First-principles data

With ωB97X-D3(BJ), we obtain for the reactant complex of the gas-phase protolysis SnCl4 + (CH3)2NNH2 → Sn(CH3N(CH3)NH)Cl3 + HCl (singlet) an entropy change from the isolated reactants at 298 K and 1 bar of -180.1 J/(mol K) and a net Hirshfeld charge on the first reactant moiety of -0.24 e.
Calculations on the gas-phase adduct of In(NH2)Cl2 with NH3 preceding protonolysis to In(NH2)2Cl and HCl (2S+1 = 1) with ωB97X-D3(BJ) yield an entropy change from the isolated reactants at 298 K and 1 bar of -137.3 J/(mol K) and a net Hirshfeld charge on the first reactant moiety of -0.28 e.
With ωB97X-D3(BJ), we obtain for the gas-phase adduct of Ti(CH3O)3I with CH3OH preceding protonolysis to Ti(CH3O)4 and HI (2S+1 = 1) an entropy change from the isolated reactants at 298 K and 1 bar of -165.8 J/(mol K) and a net Hirshfeld charge on the first reactant moiety of -0.20 e.
Calculations on the product complex of the gas-phase ligand exchange Cu(acac)2 + AlI3 → Cu(acac)I + Al(acac)I2 (doublet; acac: acetylacetonate) with ωB97X-D3(BJ) yield an entropy change from the isolated reactants at 298 K and 1 bar of -174.1 J/(mol K), a r_Cu–I (extra reactant–reactant bond) of 2.83 Å, a Cu-I Mayer bond order (extra bond between the reactants) of 0.33, a net Hirshfeld charge on the first reactant moiety of 0.29 e and a sum of atomic spin populations over the first reactant of 0.87.
With ωB97X-D3(BJ), we obtain for the product complex for the gas-phase ligand-exchange reaction W(CH3)Cl4 + Al(CH3)3 → W(CH3)2Cl3 + Al(CH3)2Cl (spin-1/2 state) an entropy change from the isolated reactants at 298 K and 1 bar of -197.8 J/(mol K), a r_Cl–Al (extra reactant–reactant bond) of 2.30 Å, a Cl-Al Mayer bond order (extra bond between the reactants) of 0.63, a net Hirshfeld charge on the first reactant moiety of 0.01 e and a sum of atomic spin populations over the first reactant of 1.00.
With ωB97X-D3(BJ), we obtain for a ligand-transfer intermediate in the gas-phase reaction RuCl4 + AlI3 → RuCl3I + AlClI2 (in the singlet state, with the new bonds and those yet to be cleaved) (remark: a ground state's spin is unsure; spin-contaminated) an entropy change from the isolated reactants at 298 K and 1 bar of -168.7 J/(mol K).
With ωB97X-D3(BJ), we obtain for an intermediate local minimum on the PES of the gas-phase insertion HfCl4 + SiHCl → Hf(SiHCl2)Cl3 (S = 0, old bonds retained and new bonds formed, not on the reaction path) an entropy change from the isolated reactants at 298 K and 1 bar of -166.7 J/(mol K), a r_Hf–H (extra reactant–reactant bond) of 2.12 Å, a Hf-H Mayer bond order (extra bond between the reactants) of 0.25, a r_Hf–Cl (extra reactant–reactant bond) of 2.62 Å, a Hf-Cl Mayer bond order (extra bond between the reactants) of 0.44 and a net Hirshfeld charge on the first reactant moiety of -0.09 e.
Calculations on the prereaction complex for the ligand exchange VCl4(g) + Al(C2H5)3(g) → V(C2H5)Cl3(g) + Al(C2H5)2Cl(g) (spin-1/2 state) with ωB97X-D3(BJ) yield an entropy change from the isolated reactants at 298 K and 1 bar of -166.2 J/(mol K), a net Hirshfeld charge on the first reactant moiety of 0.24 e and a sum of atomic spin populations over the first reactant of 1.00.
With ωB97X-D3(BJ), we obtain for the reactant complex of the gas-phase oxidative addition MoHCp(CO)2 + HI → MoH2CpI(CO)2 (2S+1 = 1) an entropy change from the isolated reactants at 298 K and 1 bar of -140.3 J/(mol K) and a net Hirshfeld charge on the first reactant moiety of -0.19 e.
With ωB97X-D3(BJ), we obtain for the product complex for the gas-phase ligand-exchange reaction HfHF3 + SiH4 → HfH2F2 + SiH3F (2S+1 = 1) an entropy change from the isolated reactants at 298 K and 1 bar of -121.1 J/(mol K) and a net Hirshfeld charge on the first reactant moiety of -0.09 e.
Calculations on the prereaction complex for the ligand exchange YCl3(g) + SiH2I2(g) → YCl2I(g) + SiH2ClI(g) (2S+1 = 1) with ωB97X-D3(BJ) yield an entropy change from the isolated reactants at 298 K and 1 bar of -168.0 J/(mol K), a r_Y–I (extra reactant–reactant bond) of 3.14 Å, an Y-I Mayer bond order (extra bond between the reactants) of 0.30 and a net Hirshfeld charge on the first reactant moiety of -0.45 e.